Crystal, Symmetry, Case, Functional, "Distance from O to its nearest atom (at the core, charge -1) [Å]", "Löwdin charge of O (at the core, charge -1) [e]", Distance of its best site from the core's centre (charge -1) [Å], Excess Voronoi volume of its best site in the clean core (charge -1) [%]
AlAs, F-43m, "oxygen on the arsenic sublattice at the As-core 30° Shockley partial dislocation, Burgers vector 1/6⟨112⟩, line along ⟨110⟩, glide plane (111), core structure: glide set, with its core atoms paired along the line, one defect per 16.1 Å of line", r2SCAN, 1.87, -0.81, 1.1, 4.8